Simulation summary

| Crystal | System | Functional | Remark | Net s spin on the atom (in its PAW sphere) [electrons] | Net p spin on the atom (in its PAW sphere) [electrons] |
|---|---|---|---|---|---|
| a-InGaZnO4 (cooling rate 3 K/ps) | O atom (neighbours Ga at 1.81 Å (which has 4 O), Zn at 1.97 Å (5 O), In at 2.05 Å (4 O); 3.57 Å from the defect) at an O vacancy holding one H (charge 0; as H on metal; the missing O was bonded to 2 In, 1 Ga and 1 Zn; nearest metals In at 1.6 Å, Ga at 2.3 Å, Zn at 2.3 Å, In at 2.4 Å and Ga at 3.4 Å) | DFT (r2SCAN) | a learned potential made the glass; it may ionize in a larger cell; this form is never the stable one in HSE06 | 0.006 | 0.057 |